First-principles data

When monoclinic AmCm3(PO4)4 in Cm is calculated with DFT (r2SCAN), the mean Bader charge (Am) is 2.25 e, the mean Bader charge (Cm) is 2.26 e, the mean Bader charge (P) is 3.88 e and the mean Bader charge (O) is -1.53 e.
We ran DFT (r2SCAN) on trigonal IrPrLi2H8 in P-3m1 and found that its hole mass (in the ab plane) is 0.24 m_e and its hole mass (along c) is 6.5 m_e.